{"formula": "rhombohedral Mg4AuZn3 (10-10) surface", "sg": "R-3m", "case": "slab thickness = 5.3 Å", "xc": "BEEF-vdW", "remark": "doubtful: it includes the strain energy of another functional's geometry", "surface energy per unit area [J/m2]": 0.77}
{"formula": "tetragonal Sc5RuAu4", "sg": "P4/mmm", "case": "Lu(Sc) (site 1 of 3), 20% Lu substitution", "xc": "hybrid DFT (HSE06)", "electronic DOS in a window of about ±0.4 eV centered on the Fermi energy [states/eV per atom]": 0.448}
{"formula": "SrCaGe", "sg": "P31m", "xc": "optPBE-vdW", "calculated energy of the lowest unoccupied state relative to the highest occupied state [eV]": 0.129}
{"formula": "monoclinic Cu2CdGeS3Te (0 1 0) surface", "sg": "Cm", "case": "slab thickness = 11.9 Å", "xc": "DFT (r2SCAN)", "conduction band minimum below the vacuum level [eV]": 4.44}
{"formula": "BaZn5", "sg": "Cmcm", "case": "Ca substituting for Ba, 1 in 4", "xc": "DFT (r2SCAN)", "electronic DOS in a window of about ±0.4 eV centered on the Fermi energy [states/eV per atom]": 0.368}
{"formula": "trigonal HfSnS4", "sg": "P3m1", "case": "Lu(Hf) (site 1 of 2), 1/6 substitution", "xc": "r²SCAN+D3(BJ)", "remark": "doubtful", "ΔE_sub [eV]": 0.61}
{"formula": "monazite-type CaSO4", "sg": "P21/c", "case": "neutral O vacancy (site 3 of 4), 24-atom cell", "xc": "DFT (LDA)", "calculated largest spacing between adjacent energy levels near the Fermi level [eV]": 5.082, "calculated energy of the lowest unoccupied state relative to the highest occupied state [eV]": 5.082}
{"formula": "tetragonal Mg14InSn", "sg": "P4/mmm", "case": "Vac(Mg)^{0} (site 3 of 5), 32-atom supercell, referenced to the pure elements", "xc": "hybrid DFT (HSE06)", "remark": "doubtful: it includes the strain energy of another functional's geometry", "defect formation enthalpy ΔH_f [eV]": 0.61}
{"formula": "monoclinic Ga2AlN3", "sg": "Cc", "case": "Vac(Ga)^{0} (site 1 of 2), 36-atom supercell, referenced to the pure elements", "xc": "PET-OMat-S (machine-learned potential)", "defect formation enthalpy ΔH_f [eV]": 7.25}
{"formula": "monoclinic Sn3Ge3Si4", "sg": "Cm", "case": "Ge(i)^{0}, 30-atom supercell, referenced to the pure elements", "xc": "OFR2", "remark": "doubtful: it includes the strain energy of another functional's geometry", "defect formation enthalpy ΔH_f [eV]": 3.14}
{"formula": "triclinic Cd4Zn2S3Te3", "sg": "P1", "xc": "DFT (r2SCAN)", "calculated largest spacing between adjacent energy levels near the Fermi level [eV]": 0.542, "calculated energy of the lowest unoccupied state relative to the highest occupied state [eV]": 0.542}
{"formula": "rhombohedral La2Sc3", "sg": "R-3m", "xc": "DFT-PBEsol", "calculated band gap [eV]": 0.00}